DFT results

| Formula | Space group | Method | Volume [Å³ per atom] |
|---|---|---|---|
| TiSnS2Se2 | Cm | rVV10 | 23.8 |